Zr₂CoIr₂CuAl₂ (P-4m2) was studied in r²SCAN, where its resistivity times mean free path along worst axis equals 15.5 ×10⁻¹⁶ Ω m².
Within r²SCAN, Co₅InAl₄ (P4/mmm) is found to have a resistivity times mean free path along worst axis of 27.7 ×10⁻¹⁶ Ω m².